When Cu segregated at the Σ5 (210)[001] symmetric tilt grain boundary in fcc Ir (one impurity atom per 0.83 nm²) is calculated with r²SCAN (remark: not checked against measurements; the fracture surfaces are metastable), the FS segregation energy with the solute in its most stable site on either fracture surface, substitutional site in bulk Ir as zero (negative = bound) is -1.31 eV.